Computed values

## La on Hf's site in amorphous Hf41Si11N48, mean over sites
r2SCAN meta-GGA results
remark: not checked against measurements; a learned potential made the glass; some hops end in hardly any well; sites were chosen for an easy hop of the host's atom
jump barrier into an adjacent hafnium vacancy: 1.19 eV
ΔE_a vs Hf self-diffusion, vacancy hop (barrier difference − binding): -1.35 eV